Simulation summary

| crystal | symmetry | functional | result |
|---|---|---|---|
| cubic MgNbRhZn | F-43m | DFT-r2SCAN | colour CIELAB (L*) 84; colour CIELAB (a*) 1; colour CIELAB (b*) 5; colour CIELAB (C*) 5 |
| orthorhombic Ca2Pd3Au9 | C222 | DFT-r2SCAN | volume 18.8 Å³ per atom |